Simulation summary

DFT-r2SCAN gives orthorhombic Br₄ClILa₂ (#38) ([010]–[100] shear strain: +1.2%) an E(ε) − E(0) of 0.286 meV per atom and a shearing stress of 0.221 GPa.
DFT-HSE06 gives monoclinic CaFeOS (#4) ((100)-plane biaxial strain: +1.2%) a highest zone-center phonon frequency of the computed cell of 576.2 1/cm, a max. atomic spin moment ms of 3.338 μ_B, an E(ε) − E(0) of 2.154 meV per atom and an average in-plane normal stress (+ tensile, − compressive) of 1.619 GPa.
DFT (LDA) predicts that tetragonal As₄GaIn₃ (#115) (remark: without LO-TO splitting) has a maximum zone-center phonon frequency (no LO-TO splitting) of 246 1/cm.
MS1 gives orthorhombic Ba₂O₆ScTa (#38) a mean atomic volume of 14.3 Å³ per atom.